Formula; Symmetry; Functional; Result
LuNi5; P6/mmm; PBEsol; "DOS near EF (about ±0.2 eV) 1.075 states/eV per atom; spin polarization near the Fermi level -19.55 %; largest local magnetic moment (spin contribution) 0.342 μB"
Al2InN2Sb; P3m1, No. 156; LDA; DOS near EF (about ±0.2 eV) 0.239 states/eV per atom